Task: estimate the r2SCAN+rVV10 result for monoclinic YbEuI4 (space group P2/m, monoclinic).
Answer: electrons per atom (filled shells, I 5p) 5.2 and band centre from the valence band top (filled shells, I 5p) -4.30 eV

Task: estimate the r2SCAN+rVV10 result for monoclinic C11H19NO5 (space group P21, monoclinic).
Answer: electrons per atom (filled shells, C 2p) 2.7, band centre from the valence band top (filled shells, C 2p) -4.73 eV, electrons per atom (filled shells, H 1s) 0.7, band centre from the valence band top (filled shells, H 1s) -4.85 eV, electrons per atom (filled shells, O 2p) 4.6 and band centre from the valence band top (filled shells, O 2p) -3.63 eV

Task: estimate the r²SCAN result for cubic In5Y3O12 (space group Ia-3d, cubic).
Answer: electrons per atom (filled shells, O 2p) 5.0 and band centre from the valence band top (filled shells, O 2p) -1.79 eV

Task: estimate the r2SCAN+rVV10 result for orthorhombic C15H6CuN7S (space group Pmn21, orthorhombic).
Answer: electrons per atom (filled shells, H 1s) 0.6, band centre from the valence band top (filled shells, H 1s) -7.40 eV, electrons per atom (filled shells, S 3p) 4.4 and band centre from the valence band top (filled shells, S 3p) -3.30 eV

Task: estimate the r²SCAN result for ZrSnGe2O7 (space group C2).
Answer: electrons per atom (filled shells, Ge 4s) 0.5, band centre from the valence band top (filled shells, Ge 4s) -8.59 eV, electrons per atom (filled shells, Ge 4p) 1.0, band centre from the valence band top (filled shells, Ge 4p) -5.47 eV, electrons per atom (filled shells, O 2p) 5.0 and band centre from the valence band top (filled shells, O 2p) -3.74 eV

Task: estimate the r²SCAN result for hexagonal ZnAgSc (space group P63/mmc, hexagonal).
Answer: electrons per atom (filled shells, Sc 3d) 2.0, band centre from the Fermi level (filled shells, Sc 3d) -1.69 eV, electrons per atom (filled shells, Ag 4d) 9.8, band centre from the Fermi level (filled shells, Ag 4d) -5.28 eV, electrons per atom (filled shells, Zn 3d) 10 and band centre from the Fermi level (filled shells, Zn 3d) -7.33 eV

Task: estimate the r²SCAN result for SrSc2O4 (space group Cmcm).
Answer: electrons per atom (filled shells, Sc 3d) 1.2, band centre from the valence band top (filled shells, Sc 3d) -2.19 eV, electrons per atom (filled shells, O 2p) 5.1 and band centre from the valence band top (filled shells, O 2p) -1.69 eV

Task: estimate the r2SCAN+U result for trigonal PaAlCoO6 (space group P312, trigonal).
Answer: electrons per atom (filled shells, Pa 5f) 1.4, band centre from the valence band top (filled shells, Pa 5f) -1.98 eV, electrons per atom (filled shells, O 2p) 4.8 and band centre from the valence band top (filled shells, O 2p) -2.54 eV

Q: What does r²SCAN give for orthorhombic NiLa3 (space group Pnma, orthorhombic)?
A: The electrons per atom (filled shells, La 5d) is 2.3, the band centre from the Fermi level (filled shells, La 5d) is -1.29 eV, the electrons per atom (filled shells, La 4f) is 0.1, the band centre from the Fermi level (filled shells, La 4f) is -1.15 eV, the electrons per atom (filled shells, Ni 3d) is 8.8 and the band centre from the Fermi level (filled shells, Ni 3d) is -2.00 eV.

Q: What does r²SCAN give for orthorhombic SnGa4S7 (space group Pmn21, orthorhombic)?
A: The electrons per atom (filled shells, Ga 4s) is 1.0, the band centre from the valence band top (filled shells, Ga 4s) is -7.42 eV, the electrons per atom (filled shells, Ga 4p) is 1.7, the electrons per atom (filled shells, Sn 5s) is 1.9, the band centre from the valence band top (filled shells, Sn 5s) is -4.80 eV and the electrons per atom (filled shells, Sn 5p) is 1.5.

Q: What does r²SCAN give for TaCrMnGa (space group F-43m)?
A: The electrons per atom (filled shells, Ta 5d) is 4.1, the band centre from the Fermi level (filled shells, Ta 5d) is -2.56 eV, the electrons per atom (filled shells, Cr 3d) is 5.1, the band centre from the Fermi level (filled shells, Cr 3d) is -2.30 eV, the electrons per atom (filled shells, Mn 3d) is 5.9 and the band centre from the Fermi level (filled shells, Mn 3d) is -1.74 eV.

Q: What does r2SCAN+rVV10 give for monoclinic ThAlRbTe4 (space group P21/m, monoclinic)?
A: The electrons per atom (filled shells, Te 5s) is 1.7, the band centre from the valence band top (filled shells, Te 5s) is -10.68 eV, the electrons per atom (filled shells, Te 5p) is 4.5 and the band centre from the valence band top (filled shells, Te 5p) is -2.12 eV.

Task: estimate the r2SCAN+rVV10 result for C4H2KN3O (space group P21/c).
Answer: electrons per atom (filled shells, K 3p) 6.0, band centre from the valence band top (filled shells, K 3p) -11.95 eV, electrons per atom (filled shells, C 2p) 2.4, band centre from the valence band top (filled shells, C 2p) -5.52 eV, electrons per atom (filled shells, O 2p) 4.8 and band centre from the valence band top (filled shells, O 2p) -3.21 eV

Q: What does r²SCAN give for Sn3Ge (space group P-4m2)?
A: The electrons per atom (filled shells, Sn 5s) is 1.3, the band centre from the Fermi level (filled shells, Sn 5s) is -7.84 eV, the electrons per atom (filled shells, Sn 5p) is 2.6, the band centre from the Fermi level (filled shells, Sn 5p) is -3.11 eV, the electrons per atom (filled shells, Ge 4s) is 1.4 and the band centre from the Fermi level (filled shells, Ge 4s) is -9.01 eV.

Task: estimate the r2SCAN+rVV10 result for monoclinic LaSr2KTe4 (space group P2/m, monoclinic).
Answer: electrons per atom (filled shells, K 3p) 6.0, band centre from the valence band top (filled shells, K 3p) -13.06 eV, electrons per atom (filled shells, La 5d) 1.8, electrons per atom (filled shells, La 4f) 0.2, band centre from the valence band top (filled shells, La 4f) -1.02 eV and electrons per atom (filled shells, Te 5s) 1.8

Task: estimate the r²SCAN result for orthorhombic PtYSi (space group Pnma, orthorhombic).
Answer: electrons per atom (filled shells, Y 4d) 2.1, band centre from the Fermi level (filled shells, Y 4d) -2.93 eV, electrons per atom (filled shells, Pt 5d) 8.9, band centre from the Fermi level (filled shells, Pt 5d) -3.98 eV, electrons per atom (filled shells, Si 3p) 3.0 and band centre from the Fermi level (filled shells, Si 3p) -3.34 eV

Q: What does r²SCAN give for rhombohedral CoLaSi2 (space group R-3m, rhombohedral)?
A: The electrons per atom (filled shells, Si 3p) is 2.8 and the band centre from the Fermi level (filled shells, Si 3p) is -3.74 eV.

Task: estimate the r²SCAN result for rhombohedral Ga4Ru2NiLa (space group R-3m, rhombohedral).
Answer: electrons per atom (filled shells, La 5d) 2.1, band centre from the Fermi level (filled shells, La 5d) -1.86 eV, electrons per atom (filled shells, La 4f) 0.1, band centre from the Fermi level (filled shells, La 4f) -1.39 eV, electrons per atom (filled shells, Ni 3d) 8.9 and band centre from the Fermi level (filled shells, Ni 3d) -1.97 eV

Q: What does r²SCAN give for orthorhombic Ga2Au3Rb (space group Pnma, orthorhombic)?
A: The electrons per atom (filled shells, Ga 4p) is 2.5 and the band centre from the Fermi level (filled shells, Ga 4p) is -3.78 eV.

Q: What does r²SCAN give for orthorhombic CuLa2SbS5 (space group Cmc21, orthorhombic)?
A: The electrons per atom (filled shells, La 5d) is 1.7, the electrons per atom (filled shells, La 4f) is 0.2, the band centre from the valence band top (filled shells, La 4f) is -2.16 eV, the electrons per atom (filled shells, Cu 3d) is 9.7, the band centre from the valence band top (filled shells, Cu 3d) is -2.45 eV and the electrons per atom (filled shells, Sb 5s) is 1.9.

Task: estimate the r²SCAN result for Ni9Ge2S2 (space group I-4m2).
Answer: electrons per atom (filled shells, S 3p) 4.6 and band centre from the Fermi level (filled shells, S 3p) -6.04 eV

Q: What does r²SCAN give for CrMnGaN (space group P-3m1)?
A: The electrons per atom (filled shells, Ga 4p) is 2.3, the band centre from the Fermi level (filled shells, Ga 4p) is -4.03 eV, the electrons per atom (filled shells, N 2p) is 4.2 and the band centre from the Fermi level (filled shells, N 2p) is -5.86 eV.

Q: What does r²SCAN give for tetragonal Fe2USi2 (space group I4/mmm, tetragonal)?
A: The electrons per atom (filled shells, U 6d) is 3.0, the band centre from the Fermi level (filled shells, U 6d) is -3.05 eV, the electrons per atom (filled shells, U 5f) is 2.9, the band centre from the Fermi level (filled shells, U 5f) is -0.57 eV, the electrons per atom (filled shells, Fe 3d) is 6.7 and the band centre from the Fermi level (filled shells, Fe 3d) is -2.64 eV.

Q: What does r²SCAN give for orthorhombic Al2Au2Ba3 (space group Immm, orthorhombic)?
A: The electrons per atom (filled shells, Ba 5p) is 6.0, the band centre from the Fermi level (filled shells, Ba 5p) is -14.20 eV, the electrons per atom (filled shells, Au 5d) is 9.8, the band centre from the Fermi level (filled shells, Au 5d) is -4.77 eV, the electrons per atom (filled shells, Al 3p) is 2.8 and the band centre from the Fermi level (filled shells, Al 3p) is -2.01 eV.